- Mn1 Mo1 O6 V1 in #1: DFT (r2SCAN) volume per atom 12 A^3/atom
- Mg4Ni6SiP in R-3m: PBEsol, Reuss's bound at 300 K BR (300 K, PBEsol) 134 GPa
- ScPt2InAl in P42/mnm: DFT (r2SCAN) magnetization M 0.0 Bohr magnetons per atom
- As1 Gd3 O3 in #12: DFT (r2SCAN) maximum local moment m_max 6.85 Bohr magnetons